methylated a-SiO$_2$ slab modeling SiOCH, bearing 2.8 Si-CH$_3$ groups and 1.4 OH groups per nm², reaction RuCpEt(CO)2 → Ru(C5H5)Et(CO)* + CO (RuCpEt(CO)2 = dicarbonyl(cyclopentadienyl)(ethyl)ruthenium) at a full inhibitor layer of (dimethylamino)trimethylsilane (bound by SiMe3(NMe2) + H* → SiC3H9* + C2H7N; 0.7 per nm²), slab cell with a surface area of 1.45 nm² | HSE06-D3(BJ)//r2SCAN+rVV10 (remark: not checked against measurements; an unconfirmed saddle; one patch of a glass that a learned potential made; the slab may have a lower form) | transition-state energy (relative to the separated reactants) 1.67 eV | activation barrier (from the adsorbed state) 2.37 eV | shift of the transition-state energy by the inhibitor (inhibited less uninhibited surface, each at its best site) 0.26 eV
a-Al$_2$O$_3$ slab with 7.2 surface OH per nm², reaction [C3H7O]* + Mo(CO)6 → [C3H7O]Mo(CO)5* + CO at a full inhibitor layer of isopropanol (bound by iPrOH + OH* → C3H7O* + H2O; 3.6 per nm²), slab cell with a surface area of 1.11 nm² | ωB97M-V//r2SCAN+rVV10 (remark: not checked against measurements; one patch of a glass that a learned potential made; the slab has a lower form) | transition-state energy (relative to the separated reactants) 0.97 eV | activation barrier (from the adsorbed state) 1.55 eV | reaction energy (from the separated reactants to the adsorbed products) 0.74 eV | reaction energy (from the separated reactants to the separated products) 0.75 eV
Mo (110), bare, reaction MoCl5 → MoCl4* + Cl* at a full inhibitor layer of pivalic acid (bound by tBuCOOH → C5H9O* + O* + ½ H2; 2.6 per nm²), slab cell with a surface area of 1.54 nm² | rev-vdW-DF2//r2SCAN+rVV10 (remark: not checked against measurements; the inhibitors move aside, over an unknown barrier; the top may be a constrained point on the way into the layer) | transition-state energy (relative to the separated reactants) -0.55 eV
a-Ta$_2$O$_5$ slab with 4.7 surface OH per nm², reaction Ru(tmm)(CO)3 → Ru(tmm)(CO)2* + CO (Ru(tmm)(CO)3 = tricarbonyl(trimethylenemethane)ruthenium) at a full inhibitor layer of acetylacetone (enol) (bound by Hacac + OH* → C5H7O2* + H2O; 3.1 per nm²), slab cell with a surface area of 1.27 nm² | optB88-vdW//r2SCAN+rVV10 (remark: not checked against measurements; an unconfirmed saddle; one patch of a glass that a learned potential made; the slab has a lower form) | transition-state energy (relative to the separated reactants) 1.03 eV | activation barrier (from the adsorbed state) 1.92 eV | shift of the transition-state energy by the inhibitor (inhibited less uninhibited surface, each at its best site) 0.48 eV
pristine (100) surface of TiN, reaction MoO2Cl2 → MoO2Cl2* (between the inhibitors) at a full inhibitor layer of pivalic acid (bound by tBuCOOH → C5H9O2* + ½ H2; 3.9 per nm²), less one molecule per cell,, slab cell with a surface area of 1.78 nm² | optB88-vdW//r2SCAN+rVV10 (remark: not checked against measurements; the top may be a constrained point on the way into the layer) | transition-state energy (relative to the separated reactants) -0.34 eV
hydrogenated amorphous silicon nitride (SiN:H) with 20% H (modelled as Si44N62H26), reaction Si-H + NH3 → Si-NH2 + H2 of one molecule with one Si-H bond, at one 1.48 Å bond picked as typical, with the attacked Si bonded to H at 1.48, N at 1.71, N at 1.75 and N at 1.75 Å, and the leaving H to 1 Si | r2SCAN+rVV10 (remark: barely checked against measurements; the glass is a bond-switching model; probably about 0.2 eV too low, to judge by coupled cluster on molecules; the highest of 2 saddles) | transition-state energy (relative to the free gas and the empty glass) 1.86 eV | activation barrier (from the molecule's lowest state beside the bond) 1.98 eV
W (110), bare, reaction Hf(OtBu)4 → Hf(OtBu)3* + OtBu* (Hf(OtBu)4 = tetrakis(tert-butoxo)hafnium) at a full inhibitor layer of acetic acid (bound by AcOH → C2H3O2* + ½ H2; 7.4 per nm²), slab cell with a surface area of 1.48 nm² | r2SCAN+rVV10 (remark: not checked against measurements; a surface atom is drawn up, over an unknown barrier; from a constrained structure, not a true saddle; the inhibitors move aside, over an unknown barrier) | transition-state energy (relative to the separated reactants) 7.73 eV | activation barrier (from the adsorbed state) 8.48 eV | shift of the transition-state energy by the inhibitor (inhibited less uninhibited surface, each at its best site) 10.64 eV
Cu (111), bare, reaction [C2H3O2]* + MoO2Cl2 → Cl* + [C2H3O2]MoO2Cl* at a full inhibitor layer of acetic acid (bound by AcOH → C2H3O2* + ½ H2; 6.7 per nm²), slab cell with a surface area of 1.48 nm² | r2SCAN+rVV10 (remark: not checked against measurements; from a constrained structure, not a true saddle; the top may be a constrained point on the way into the layer) | transition-state energy (relative to the separated reactants) -0.10 eV
amorphous Si$_3$N$_4$ surface with 4.3 NH$_2$ nm⁻² and 4.3 NH nm⁻², reaction N-H* + MoO2Cl2 → N-MoO2Cl* + HCl at a full inhibitor layer of pinacolborane (bound by HBpin + H* → BC6H12O2* + H2; 1.7 per nm²), slab cell with a surface area of 1.16 nm² | rev-vdW-DF2//r2SCAN+rVV10 (remark: not checked against measurements; an unconfirmed saddle; its edge-sharing tetrahedra may be unusually reactive; one patch of a glass that a learned potential made; the slab has a lower form) | transition-state energy (relative to the separated reactants) 0.44 eV | activation barrier (from the adsorbed state) 1.07 eV
amorphous HfO2 with 6.7 OH per nm², reaction O-H* + MoO2Cl2 → O-MoO2Cl* + HCl at a full inhibitor layer of aniline (bound by aniline + OH* → C6H6N* + H2O; 4.2 per nm²), 1.19 nm² cell | HSE06-D3(BJ)//r2SCAN+rVV10 (remark: not checked against measurements; an unconfirmed saddle; one patch of a glass that a learned potential made) | transition-state energy (relative to the separated reactants) 0.24 eV | activation barrier (from the adsorbed state) 0.83 eV | shift of the transition-state energy by the inhibitor (inhibited less uninhibited surface, each at its best site) 1.40 eV
Pt (111), bare, reaction [C5H6O2]H* + HfCl4 → [C5H6O2]HfCl3* + HCl at a full inhibitor layer of acetylacetone (enol) (bound by Hacac → C5H7O2* + ½ H2; 2.4 per nm²), slab cell with a surface area of 1.67 nm² | r2SCAN+rVV10 (remark: not checked against measurements) | transition-state energy (relative to the separated reactants) -0.41 eV | activation barrier (from the adsorbed state) 0.79 eV | reaction energy (from the separated reactants to the separated products) -0.33 eV
a-TiO$_2$ slab with 4.1 surface OH per nm², reaction O-H* + Hf(NMe2)4 → O-Hf(NMe2)3* + HNMe2 (Hf(NMe2)4 = tetrakis(dimethylamido)hafnium) at a full inhibitor layer of 3-hexyne (bound by hexyne + H* → C6H11*; 2.7 per nm²), slab cell with a surface area of 1.46 nm² | optB88-vdW//r2SCAN+rVV10 (remark: not checked against measurements; an unconfirmed saddle; one patch of a glass that a learned potential made) | transition-state energy (relative to the separated reactants) 0.04 eV | activation barrier (from the adsorbed state) 0.98 eV | shift of the transition-state energy by the inhibitor (inhibited less uninhibited surface, each at its best site) 2.21 eV